With LAK on r2SCAN geometries, we obtain for a Zn atom (bonded to 4 O; 3.29 Å from the defect) at interstitial H (charge +1; as a hydroxyl; nearest metals Zn at 2.3 Å, In at 2.6 Å, In at 2.8 Å, Ga at 2.8 Å and Zn at 3.3 Å) in amorphous In-Ga-Zn-O (In:Ga:Zn = 1:1:2) (remark: such values missed their lab check; a learned potential made the glass) a ⁶⁷Zn quadrupolar coupling constant C_Q of 20.9 MHz.

With hybrid DFT (HSE06), we obtain for Sn_W in monoclinic WO3 (tungsten trioxide) [P2_1/c] (remark: the host's gap is unsure) a charge-state transition level (3-/2-) referenced to the VBM of 2.80 eV and a charge-state transition level (3-/2-) under the CBM of 0.31 eV.